Computed values

B4 ZnO, S_O center, charge 0, atom: Zn with 3 O at 1.96 to 1.97 Å and 1 S at 2.24 Å, 2.2 Å from the defect by HSE06 ΔSCF on r2SCAN geometries (remark: such values missed their lab check, which had only other elements) => Zn 2p core-level shift (CLS) referenced to the ideal bulk crystal 0.10 eV
amorphous Al2O3 with 7.2 OH per nm², reaction O-H* + MoO2Cl2 → O-MoO2Cl* + HCl at a full inhibitor layer of methanethiol (bound by MeSH + OH* → CH3S* + H2O; 4.5 per nm²), 1.11 nm² cell, gas at 10 Pa by transition-state theory on rev-vdW-DF2//r2SCAN+rVV10 (remark: not checked against measurements; one patch of a glass that a learned potential made; the slab has a lower form; with estimated vibrations) => log10[k(400 °C)/s⁻¹] for the adsorbed precursor state reacting 2.5
Cl-covered Si(110), reaction SiH2(g) + Cl* → SiH2Cl* (insertion in a surface bond) at a surface Si atom, 1.25 nm² cell by HSE06-D3(BJ)//r2SCAN+rVV10 with a ωB97M-V cluster correction (remark: not checked against measurements; a structure isn't fully relaxed; includes the strain of a crowded layer) => E_ads of the unreacted molecule (negative = bound) -0.41 eV, reaction energy relative to the separated reactants -2.40 eV
alpha-quartz SiO2 (P3_221, no. 154), F_i center, charge 0, spin 1/2, about C1 symmetry, nucleus: Si with 4 O at 1.60 to 1.68 Å, 1.68 Å from the atom with the most spin by HSE06 => Voronoi atomic spin population ρ -0.004 electrons, PAW-sphere s spin population of the atom -0.004 electrons, net p-electron spin within the atom's projector augmented-wave sphere -0.007 electrons, d contribution to the site's PAW-sphere spin magnetisation 0.001 electrons